Simulation summary

gas-phase reaction Rh(EtCp)(CO)2 → Rh(CO)2 + EtCp by RPBE//PBE0-D3(BJ) (remark: not checked against measurements) => reaction enthalpy at 298 K 290.0 kJ mol⁻¹
protonolysis channel of the gas-phase NbCl5 + HN(CH3)2 reaction leading to Nb(N(CH3)2)Cl4 + HCl by ωB97M-V//ωB97X-D3(BJ) (remark: this method missed its lab check on transition metals' reaction enthalpies) => enthalpy of reaction at 298 K -10.4 kJ mol⁻¹, Gibbs free energy change for the reaction at 100 °C and 1 bar -7.3 kJ mol⁻¹, Gibbs free energy change for the reaction at 200 °C and 1 bar -6.3 kJ mol⁻¹, Gibbs free energy change for the reaction at 300 °C and 1 bar -5.5 kJ mol⁻¹, Gibbs free energy change for the reaction at 400 °C and 1 bar -4.7 kJ mol⁻¹
gas-phase reaction MoCp(CO)2(NO) → MoCp(CO)2 + NO by r2SCAN-D4//PBE0-D3(BJ) (remark: not checked against measurements; a ground state's spin is unsure) => reaction enthalpy at 298 K 370.4 kJ mol⁻¹
gas-phase reaction Y(OiPr)3 + NH3 → Y(NH2)(OiPr)2 + iPrOH by CCSD(T)//PBE0-D3(BJ) (remark: not checked against measurements) => reaction enthalpy at 298 K 82.2 kJ mol⁻¹
gas-phase reaction SnCl2 + H2O → SnCl(OH) + HCl by CCSD(T)//PBE0-D3(BJ) (remark: not checked against measurements) => reaction enthalpy at 298 K 50.7 kJ mol⁻¹
gas-phase reaction AlH2(CH3CH(CH3)O) → AlH2(CH3CHO) + CH3 by ωB97M-V//PBE0-D3(BJ) (remark: not checked against measurements) => reaction enthalpy at 298 K 357.5 kJ mol⁻¹
gas-phase reaction SiH3(iBu) → SiH4 + Me2C=CH2 by CCSD(T)//PBE0-D3(BJ) (remark: not checked against measurements) => reaction enthalpy at 298 K 99.1 kJ mol⁻¹
oxidative addition reaction Ni(CO)3 + HCl → NiHCl(CO)3 in the gas phase by CCSD(T)//ωB97X-D3(BJ) (remark: the same calculation in ωB97M-V missed its lab check on transition metals' reaction enthalpies; a large T1 diagnostic) => enthalpy of reaction at 298 K 6.6 kJ mol⁻¹
gas-phase reaction Sn(NMe2)4 + NH3 → Sn(NH2)(NMe2)3 + HNMe2 by ωB97M(2)//PBE0-D3(BJ) (remark: not checked against measurements) => reaction enthalpy at 298 K 1.3 kJ mol⁻¹
gas-phase reaction RuCp2 + Si(OH)(NH2)3 → Ru(OSi(NH2)3)Cp + CpH, second reactant: a molecular model of a silanol on nitride; surface modeled: silicon nitride by PBE0-D3(BJ)//ωB97X-D3(BJ) (remark: not checked against measurements; the new group bends back onto the metal, which a surface may not allow) => enthalpy of reaction at 298 K 204.1 kJ mol⁻¹
gas-phase reaction HMe-amd → CH3NC(CH3)NCH2 + H2, HMe-amd: N,N'-dimethylacetamidine by PBE0-D3(BJ) (remark: not checked against measurements) => reaction enthalpy at 298 K 153.7 kJ mol⁻¹, ΔS at 298 K and 1 bar 123 J/(mol K)
the gas-phase reaction InH2(SiMe3) → InH + SiHMe3 by r2SCAN-D4//PBE0-D3(BJ) (remark: not checked against measurements) => reaction enthalpy at 298 K 20.2 kJ mol⁻¹